First-principles data

We ran DFT (r2SCAN) on the neutral point defect V_Sr (7-fold site) in IPtSr2 (P2_1/m) (relative to the pure elements, supercell of 32 atoms) and found that its formation energy is 1.58 eV.

We ran hybrid DFT (HSE06) on a neutral C vacancy (next to 4 Sn) in Sn2Si2CGe3 (Cmm2) (32-atom cell, from the pure elements) (remark: doubtful: it includes the strain energy of another functional's geometry) and found that its formation energy is -0.88 eV.

We ran DFT (LDA) on the neutral point defect V_Te (site 5 of 6) in ordered Hg0.5Zn0.5Te (P1) (relative to the pure elements, supercell of 24 atoms) (remark: doubtful: it includes the strain energy of another functional's geometry) and found that its formation energy is 1.89 eV.

When a neutral Cu interstitial in Co2AgCu2Al5 (Cm) (30-atom cell, from the pure elements) is calculated with DFT (r2SCAN), the formation energy is -0.08 eV.

We ran optPBE-vdW on a neutral Ge-on-Co antisite in TiMnCoGe (F-43m) (32-atom cell, from the pure elements) (remark: doubtful: it includes the strain energy of another functional's geometry) and found that its formation energy is 3.30 eV.

We ran MACE-MPA-0 (machine-learned potential) on the neutral point defect Mn_V (next to 1 Cr, 4 Mn and 9 V) in CrMnV4 (P4/mmm) (relative to the pure elements, supercell of 24 atoms) and found that its formation energy is 0.11 eV.

When the neutral point defect V_Al (site 4 of 4) in Al3AsP2 (P-4m2) (relative to the pure elements, supercell of 48 atoms) is calculated with DFT (PBEsol), the formation energy is 3.97 eV.

When the neutral point defect Rb_i in Mg4RbSb3 (P4/mmm) (relative to the pure elements, supercell of 32 atoms) is calculated with DFT (PBEsol), the formation energy is 1.05 eV.

We ran DFT (r2SCAN) on the neutral point defect V_O in Ba2BiO6Yb (R-3) (relative to the pure elements, supercell of 30 atoms) (remark: doubtful) and found that its formation energy is 2.40 eV.

We ran DFT (PBEsol) on a neutral H interstitial in Cd2HgS3 (P63mc) (36-atom cell, from the pure elements) and found that its formation energy is 1.11 eV.

When the neutral point defect V_S in S2SeTeZn4 (Pmm2) (relative to the pure elements, supercell of 32 atoms) is calculated with hybrid DFT (HSE06) (remark: doubtful: it includes the strain energy of another functional's geometry), the formation energy is 3.79 eV.

We ran GAM on a neutral Pd vacancy (next to 4 Al and 8 Pd) in Pd5Au2Al (I4/mmm) (32-atom cell, from the pure elements) and found that its formation energy is 1.10 eV.

We ran PET-OMat-S (machine-learned potential) on the neutral point defect V_Pt (site 2 of 3) in Co3Pt5 (Cmmm) (32-site supercell, μ_Co at the Co-rich limit) and found that its formation energy is 1.61 eV.

We ran MACE-MPA-0 (machine-learned potential) on neutral antisite vanadium on the Nb sublattice (site 4 of 4) in Co2Ge2NbV (Pm) (relative to the pure elements, supercell of 48 atoms) and found that its formation energy is 0.37 eV.

When a neutral Al-on-As antisite (next to 4 Al) in InAl4P2As3 (I-4m2) (30-atom cell, from the pure elements) is calculated with SCAN+rVV10 (remark: doubtful: it includes the strain energy of another functional's geometry), the formation energy is 4.12 eV.

When the neutral point defect V_In (next to 3 Ag, 3 Au and 6 In) in Ag4Au5In3 (Cm) (relative to the pure elements, supercell of 36 atoms) is calculated with r2SCAN+SOC (remark: doubtful: it includes the strain energy of another functional's geometry), the formation energy is 0.64 eV.

We ran AM05 on the neutral point defect V_As (next to 2 Al and 2 Ga) in AlAs2Ga5N4 (Cm) (relative to the pure elements, supercell of 36 atoms) (remark: doubtful: it includes the strain energy of another functional's geometry) and found that its formation energy is 0.23 eV.

When the neutral point defect Li_i in HfNbPtS6 (P3m1) (relative to the pure elements, supercell of 36 atoms) is calculated with HSE06+D3(BJ) (remark: doubtful: it includes the strain energy of another functional's geometry), the formation energy is -2.24 eV.

We ran hybrid DFT (HSE06) on the neutral point defect V_Cu in CuIn4Pd (I422) (relative to the pure elements, supercell of 24 atoms) (remark: doubtful: it includes the strain energy of another functional's geometry) and found that its formation energy is 0.60 eV.

When the neutral point defect V_S in GaIn3S3Se3 (R3) (relative to the pure elements, supercell of 40 atoms) is calculated with DFT (PBEsol), the formation energy is 1.91 eV.

When the neutral point defect In_Sb (site 4 of 5) in In7P2Sb5 (Cm) (relative to the pure elements, supercell of 42 atoms) is calculated with vdW-DF-cx (remark: doubtful: it includes the strain energy of another functional's geometry), the formation energy is 1.33 eV.

We ran DFT (PBEsol) on the neutral point defect V_Cu in CuGaZr (F-43m) (relative to the pure elements, supercell of 48 atoms) and found that its formation energy is 1.31 eV.

We ran rMS-RPBEl on the neutral point defect B_i in BaCuPt (P-6m2) (relative to the pure elements, supercell of 24 atoms) (remark: doubtful: it includes the strain energy of another functional's geometry) and found that its formation energy is 1.25 eV.

When a neutral Ga vacancy (site 2 of 8) in Ga8P5As3 (P3m1) (48-atom cell, from the pure elements) is calculated with DFT (r2SCAN) (remark: doubtful), the formation energy is 4.71 eV.

When the neutral point defect Sn_Te (site 2 of 3) in ordered Sn0.8Ge0.2Te (C2/m) (relative to the pure elements, supercell of 30 atoms) is calculated with DFT (PBEsol) (remark: doubtful), the formation energy is 1.01 eV.

When the neutral point defect Si_Te in Na2O6SiTe (R3) (relative to the pure elements, supercell of 40 atoms) is calculated with TM (remark: doubtful: it includes the strain energy of another functional's geometry), the formation energy is -0.87 eV.

When the neutral point defect V_P (site 1 of 2) in In2NP (P3m1) (relative to the pure elements, supercell of 32 atoms) is calculated with DFT (LDA) (remark: doubtful: it includes the strain energy of another functional's geometry), the formation energy is 1.24 eV.

When the neutral point defect O_i in F6GaNb (P312) (relative to the pure elements, supercell of 24 atoms) is calculated with rev-vdW-DF2 (remark: doubtful: it includes the strain energy of another functional's geometry), the formation energy is -1.98 eV.

When the neutral point defect V_In (site 2 of 2) in AlInN3Sc (P2/m) (relative to the pure elements, supercell of 48 atoms) is calculated with vdW-DF-cx (remark: doubtful: it includes the strain energy of another functional's geometry), the formation energy is 4.29 eV.

We ran r2SCAN+SOC on the neutral point defect Zn_Zr in Zn3Zr (P6_3/mmc) (24-site supercell, μ_Zn at the Zn-rich limit) and found that its formation energy is 0.94 eV.

When the neutral point defect S_i in Mo2NbReS8 (Imm2) (relative to the pure elements, supercell of 24 atoms) is calculated with vdW-DF-cx (remark: doubtful: it includes the strain energy of another functional's geometry), the formation energy is 2.17 eV.

We ran r2SCAN+D3(BJ) on a neutral Mo vacancy (next to 4 Mo and 4 W) in W2Mo5 (I4/mmm) (35-atom cell, W-rich) and found that its formation energy is 3.62 eV.